First-principles data

## monoclinic In₂GeS₄(201) in C2/m, top layer S, then S and In, from the bulk band edges
r2SCAN results
electron affinity (EA): 4.47 eV